{"compound": "single iridium adatom supported on monolayer ZrS2 in the 1T phase", "method": "r2SCAN+rVV10", "distance to the closest S atom at the transition state for the easiest surface hop [Å]": 2.25, "transition-state height above the clean surface's topmost atom, for the lowest-barrier hop [Å]": 0.00, "QTAIM (Bader) charge at the saddle point of the lowest-barrier hop [e]": -0.16, "magnitude of the adatom's Hirshfeld spin moment at the transition state of the lowest-barrier hop [μ_B]": 0.47}